Simulation summary

Calculations on Co(CO)3(NO) adsorbed on Co/Si-terminated CoSi(100) precovered with 5.1 CH3 per nm² (1.17 nm² cell) with r2SCAN+rVV10//rev-vdW-DF2 (remark: the same calculation in rev-vdW-DF2 missed its lab check on clean surfaces; the surface itself rearranges; the layer rearranges into a higher form than its reference, and a lower one may exist; an adsorbed state may be short-lived; the slab's lower magnetic state isn't used) yield an adsorbate binding energy (negative = attractive) of -2.56 eV.
Calculations on the etch step NF3(g) → F (on 1 Mg) + NF2 (on 3 Mg and 1 O), with the surface's O-Mg and Mg-O parted (NF3 breaking its N-F bond) on uncovered MgO (100) crystal face (lateral cell size: 1.41 nm²) with r2SCAN+rVV10 yield a change in outward dipole moment per cell from the initial surface to the adsorbed products of -0.90 e Å.
Calculations on the reaction HfCp2Cl2* + Si* → HfCp2Cl* + SiCl* on Si-terminated HfSi(210) (axes b < c < a) with optB88-vdW//rev-vdW-DF2 (remark: the same calculation in rev-vdW-DF2 missed its lab check; only an estimate, as no saddle converged) yield an activation energy relative to the separately adsorbed reactants of 0.62 eV.
Calculations on a Hf atom (bonded to 6 O at 1.93 to 2.23 Å and 1 H at 2.10 Å; bonded to the added H; 1.3 Å into the monoclinic HfO2 from the interface) at interstitial H (charge -1; 0.5 Å into the amorphous SiO2 from the interface) in a stack of monoclinic HfO2(001) slab supported on non-crystalline SiO2 with r2SCAN ΔSCF on HSE06 geometries (remark: atoms' shifts narrowly missed their lab check; one small model of the interface; the frozen core made Hf's shifts 21% too large in test molecules) yield a Hf 4f chemical shift relative to the same atom in the absence of the defect of -0.99 eV.
Calculations on B on Si's site with added H near the interface of pseudomorphic Si0.75Ge0.25 on Si(001) (d_int = 3.4 Å (in Si0.75Ge0.25, from interface #1)) with r2SCAN (remark: one site in one model; shallow levels aren't counted) yield an equilibrium defect charge state across the full band gap of Si0.75Ge0.25 of 0.00 e.
With r2SCAN, we obtain for a C–Sn defect pair (C_As–Sn_In) in CuAu-type In0.5Ga0.5As (mostly random alloy modeled as a (001) monolayer superlattice of In and Ga, 0 charge state, Cs point symmetry) a mean bond length d_C–Ga from the defect C to its 2 nearest Ga atoms (64-atom host supercell, 1×1×1 k-mesh) of 2.086 Å and a net μ_spin of 0 μB.
With PBE0-D3(BJ)//ωB97X-D3(BJ), we obtain for the gas-phase ligand exchange Rh(Me-amd)(CO)2 + SiH3N(CH3)2 → Rh(N(CH3)2)(CO)2 + SiH3N(C(CH3)(NCH3))(CH3) (Me-amd: N,N'-dimethylacetamidinate) (remark: not checked against measurements) a singlet TS enthalpy at 298 K with respect to the isolated reactants (step 1 of 2) of 17.2 kJ mol⁻¹.
With rev-vdW-DF2, we obtain for atomic H adsorbed on Si-terminated tetragonal WSi2(112) precovered with 4.0 N(CH3)2 per nm² (1.24 nm² cell) a shortest H–Si bond length between adsorbate and surface of 1.52 Å.
With r2SCAN, we obtain for the 14 O atoms (those within 4 Å of the defect) at an O vacancy holding one H (charge -1; as H on metal; the missing O was bonded to 2 In and 2 Zn; nearest metals Zn at 1.8 Å, Zn at 1.9 Å, In at 2.4 Å, In at 3.1 Å and Zn at 3.5 Å) in a-InGaZnO (In:Ga:Zn = 2:1:3) (remark: not checked against measurements; a learned potential made the glass; the structure isn't a minimum in HSE06; it may ionize in a larger cell; metals trap two of the electrons, and in HSE06 such forms are almost never as stable as charge +1; without the cell's charged background, about 0.2 eV higher per unit of positive charge) a mean initial-state ΔEB(O 1s) relative to the same atoms with no defect of -0.01 eV.
With G0W0@ωB97X-D3(BJ)//ωB97X-D3(BJ), we obtain for gaseous MnO (name: manganese monoxide) (remark: not checked against measurements) an electron binding energy of occupied level 1, numbered downward from the highest with degenerate levels taken together of 8.9 eV, an electron binding energy of occupied level 2, numbered downward from the highest with degenerate levels taken together of 8.9 eV, an electron binding energy of occupied level 3, numbered downward from the highest with degenerate levels taken together of 10.2 eV, an electron binding energy of occupied level 4, numbered downward from the highest with degenerate levels taken together of 11.1 eV, an electron binding energy of occupied level 5, numbered downward from the highest with degenerate levels taken together of 12.4 eV and an electron binding energy of occupied level 6, numbered downward from the highest with degenerate levels taken together of 12.4 eV.
Calculations on gaseous NbF5(PMe3)⁺ (doublet, in loosely held pieces, cation of: pentafluoro(trimethylphosphine)niobium) with ωB97X-D3(BJ) yield a minimum internuclear distance r_min(Nb–F) of 1.830 Å and a niobium–phosphorus distance of 5.133 Å.
With r2SCAN, we obtain for N on Te's site next to a vacancy of Te in ZnTe in F-43m (in its lowest form at each charge) (remark: not checked against measurements) an algebraically smallest eigenvalue of Pij, the elastic dipole tensor, in the +1 charge state with EF at the valence-band edge (positive if the crystal expands) of -8.7 eV, a middle principal elastic dipole moment at charge +1, Fermi level at VBM (sign convention: positive expands the crystal) of -8.2 eV and a largest elastic dipole eigenvalue at charge +1, Fermi energy at the valence-band maximum (positive if the lattice expands) of -3.9 eV.
With r2SCAN, we obtain for vacancy-assisted Ge migration in platinum dialuminide in Fm-3m, No. 225 (Al-site species + V_Al pair, chemical-potential range cut off by elemental precipitation or spontaneous vacancies, stability against other compounds not imposed) (remark: this method missed its lab check; diffusion in real samples may be far faster) a diffusion activation energy at the equilibrium vacancy concentration under Pt-rich conditions of 2.13 eV and a diffusion activation energy at the equilibrium vacancy concentration under Al-rich conditions of 3.58 eV.
With PBEsol, we obtain for the band of the antisymmetric Hf-O stretch of O bonded to two Hf and Mo (mixed with the skeletal bend at Mo bonded to Cl and five O; skeletal bend at Hf bonded to seven O; one mode per cell) at the reacting site before the step O-H* + O-MoO2Cl* → (O)2MoO2* + HCl (earlier: MoO2Cl2 binds at O-H and loses Cl as HCl) on hydroxylated m-HfO2(001) surface at a bridging OH coverage of 7.6 nm⁻² (slab model with a cell area of 1.1 nm²) (remark: such values missed their lab check in r2SCAN+rVV10; less sure, as it couples to atoms that were held) a harmonic frequency of 642 cm-1.
With harmonic transition-state theory on RPBE//rev-vdW-DF2, we obtain for the Si2Cl6* → SiCl2SiCl3* + Cl* step on Si-terminated NiSi2(111) at a CH2CHCH2 precoverage of 5.2 nm⁻² (periodic surface cell of 1.15 square nanometres) (remark: the layer has a lower arrangement that the search missed; the surface itself rearranges; the search may have missed a lower arrangement of the layer; the barrier may be too low, as DFT didn't follow the whole path; may be too fast, as any rise to the separated fragments isn't counted) a decadic logarithm of the reactive sticking coefficient at 300 °C in the absence of blocking by the layer of -36.9.
Calculations on interstitial B at the coincidence interface of NiAl(110) with O-terminated α-quartz SiO2(0001) (one solute atom per 1.74 nm², matched at 15:8 surface cells, rotated by 30°, SiO2 strained by 2.9% and 0.8%) with PBEsol (remark: the same calculation in r2SCAN missed its lab check; an idealized interface, with no sites tried inside the SiO2; the partner has distorted; may depend strongly on the coverage; on the faces it's nearly two separate defects; the fracture surfaces are metastable; the conductor would break within itself first; the bare oxygen-rich face may have a lower form) yield a free-surface minus interface segregation energy per solute atom (Rice-Wang, negative = embrittling), with the solute on the NiAl fracture surface of 0.17 eV.
With PBE0-D3(BJ)/SMD//B3LYP-D4, we obtain for the NH3-assisted aqueous reaction Si(NH2)2(OH)-OSiH3 + H2O (Si–O cleavage, Si oxynitride cluster model) (associative pathway, second alternative to the lowest one located, 3 additional explicit waters, etchant concentration 1 mol/L) (remark: this method missed its lab check) a Gibbs energy of activation at 25 °C taken as the largest increase from the reactants or any preceding minimum of 78.6 kJ mol⁻¹.
With CCSD(T)//ωB97X-D3(BJ), we obtain for the gas-phase dissociative electron attachment e⁻ + ScCl2(NMe2) → ScCl2⁻ + NMe2 (remark: not checked against measurements; spin-contaminated) a 0 K thermochemical limit for the reaction of 2.56 eV.
With r2SCAN-D4/SMD//B3LYP-D4, we obtain for the aqueous cleavage of the Si-C bond of Si(OH)3-CH3 (a cluster model of a low-k organosilicate) by HF (6 further explicit waters, etchant at 1 mol/L, an alternative to the lowest path found, associative path) (remark: this method missed its lab check) a Gibbs energy of activation at 25 °C taken as the largest increase from the reactants or any preceding minimum of 150.9 kJ mol⁻¹.
Calculations on a substitutional Pt atom (Pt_Ge) in diamond-cubic germanium in Fd-3m, No. 227 (at the measured lattice, charge -1, spin 1/2, about Cs symmetry, nucleus: Ge with 4 Ge at 2.45 to 2.49 Å, 3.85 Å from the atom with the most spin, mean of 2 alike) with HSE06 (remark: sensitive to the k-mesh; rough, as it's sensitive to the k-mesh; the isotropic part lacks core polarization) yield an isotropic hyperfine coupling A_iso of the ⁷³Ge nucleus of -11.8 MHz and a ⁷³Ge axial hyperfine parameter b (defined by A∥ = a + 2b) of -1.04 MHz.
With PBEsol, we obtain for C substituting for Si at the coincidence interface of C54 TiSi2(001) with Ta-terminated WC-type TaN(0001) (one solute atom per 1.38 nm², matched at 7:19 surface cells, rotated by 4.2°, TaN strained by -1.2% and -1.8%, with a the shortest axis and c the longest) (remark: the same calculation in r2SCAN missed its lab check; an idealized interface, with no sites tried inside the TaN; a lower, rearranged form on a fracture surface isn't counted; may depend strongly on the coverage; the conductor would break within itself first) a free-surface minus interface segregation energy per solute atom (Rice-Wang, negative = embrittling), with the solute on the TiSi2 fracture surface of 0.33 eV.
With ωB97M-V/SMD//B3LYP-D4, we obtain for the third transition state in the aqueous cleavage of the B-O bond of B(OH)2-OSi(OH)3 (a cluster model of borosilicate glass) by HF (1 further explicit water, etchant at 1 mol/L, associative path; at this point: 2 H transfers) a Wiberg bond index of the B–O bond to the leaving group of 0.64, an IAO net charge q(B) of the central atom of 0.95 e and a charge of the departing O atom in the intrinsic atomic orbital basis of -0.85 e.
Calculations on an antiparallel bilayer of GaSe-type InS on SnSe2 in AbC AccA stacking (sites lettered from the bottom, anions in capitals, strained to a common lattice) with rev-vdW-DF2 (remark: not checked against measurements; sensitive to the choice of valence shells) yield a perpendicular distance between facing atomic planes of neighbouring layers of 3.009 Å.
Calculations on a Zn atom (bonded to 4 O; 2.55 Å from the defect) at interstitial H (charge +1; as a hydroxyl; nearest metals Ga at 2.4 Å, Zn at 2.6 Å, Ga at 2.7 Å, Ga at 3.3 Å and In at 3.4 Å) in a-InGaZnO (In:Ga:Zn = 1:2:1) with r2SCAN (remark: not checked against measurements; a learned potential made the glass; without the cell's charged background, about 0.2 eV higher per unit of positive charge; with the core hole its sign may differ) yield an initial-state contribution to the Zn 1s binding energy shift from the average over Zn atoms in the defect-free film of -0.16 eV and an initial-state Zn 1s core-level binding energy shift relative to the same atom in the defect-free structure of 0.29 eV.
With RPBE on rescaled rev-vdW-DF2 geometries, we obtain for Al-terminated θ-CuAl2(001) with one Cu atom 3.5 Å below the surface replaced by Sc (relaxed Sc position: off-site) (remark: the same calculation in rev-vdW-DF2 missed its lab check on pure metals; in this small cell a structure with slid planes lies lower) a reaction energy ΔE for host + Sc(s) → Sc-substituted host + Cu(s) of 1.25 eV.
With DD-PBE0 on HSE06 geometries, we obtain for a S–S defect pair (S_Si–S_Si) in diamond cubic silicon (charge +1, spin 1/2, about D3d symmetry, nucleus: Si with 4 Si at 2.35 to 2.36 Å, 4.51 Å from the atom with the most spin, mean of 6 alike) (remark: probably depends on the cell's size; sensitive to the k-mesh) a net spin within the atom's Voronoi cell of 0.002 electrons.
With B2GP-PLYP-D3(BJ)//ωB97X-D3(BJ), we obtain for the gas-phase ion-pair formation e⁻ + Ti(tBu)(OMe)3 → Ti(tBu)(OMe)2⁺ + OCH3⁻ + e⁻ (remark: not checked against measurements) a 0 K thermochemical limit for the reaction of 8.92 eV.
With r2SCAN, we obtain for an H atom (neighbours Zn at 1.74 Å (which has 3 O), Zn at 1.80 Å (3 O), Ga at 2.15 Å (3 O); nearest O at 2.55 and 2.60 Å) at an O vacancy holding one H (charge 0; as H on metal; the missing O was bonded to 1 Ga and 2 Zn; nearest metals Ga at 1.6 Å, Zn at 1.9 Å, Zn at 1.9 Å, Zn at 2.9 Å and Ga at 3.2 Å) in amorphous Ga-Zn oxide (Ga:Zn = 1:5) (remark: a learned potential made the glass; it may ionize in a larger cell; this form is never the stable one in HSE06) a site-projected s spin magnetisation (PAW sphere) of 0.054 electrons.
Calculations on the band of the O-H stretch of hydrogen-bonded OH bonded to Ta (one mode per cell) at the reacting site after the step Ta-O-H* + HfCl4 → Ta-O-HfCl3* + HCl (earlier: TaCl5 binds at O-H and loses Cl as HCl, then H2O replaces the grafted group's Cl with OH, releasing HCl (four times)) on SiO2(101) (α-cristobalite, 4.9 single silanols/nm²) (slab model with a cell area of 1.6 nm²) with r2SCAN+rVV10 (remark: such values missed their lab check in r2SCAN+rVV10; the product may have lower forms; rough for a hydrogen-bonded group) yield an anharmonic wavenumber ν̃_anh (Morse approximation) of 3186 cm-1.
With HSE06 ΔSCF on r2SCAN geometries, we obtain for the nearest metal to an H on metal at interstitial H (charge -1) in a-InGaZnO (In:Ga:Zn = 2:1:2) (remark: not checked against measurements; a learned potential made the glass; without the cell's charged background, about 0.2 eV higher per unit of positive charge; some sites include a lasting rearrangement of the glass; most sites probably have a lower form) an average Zn 2p binding energy of the 12 sites bonded to 3 O and 1 H minus the average for Zn in the defect-free film of -0.05 eV and an average Zn 2p binding energy of the 4 sites bonded to 4 O and 1 H minus the average for Zn in the defect-free film of -0.25 eV.
With HSE06, we obtain for Mg on Ga's site next to a vacancy of P in zinc-blende GaP in F-43m (charge -1, spin 1/2, about Cs symmetry, nucleus: Ga with 3 P at 2.38 to 2.46 Å, 3.62 Å from the atom with the most spin, mean of 2 alike) (remark: the isotropic part lacks core polarization) an A_iso(⁶⁹Ga) of 348 MHz and a dipolar hyperfine coupling T(⁶⁹Ga) (A∥ = A_iso + 2T) of 11.0 MHz.
With PBEsol ΔSCF on r2SCAN+rVV10 geometries, we obtain for a Mo atom (in Cl3Mo; bonded to 3 Cl, and to 4 Cu of the surface) of the adsorbed product of the step MoCl4* → MoCl3* + Cl* (earlier: MoCl5 dissociates at its bond to Cl) on uncovered (111) face of copper (1.14 nm⁻² coverage) (remark: not checked against measurements; the product may have lower forms; about the mean of a spin-split line; less sure for a transition metal in a compound) a vacuum-referenced Mo 3d5/2 binding-energy shift from Mo bonded to 6 C in gas-phase molybdenum hexacarbonyl (using the adsorbate-free surface's work function) of -1.84 eV.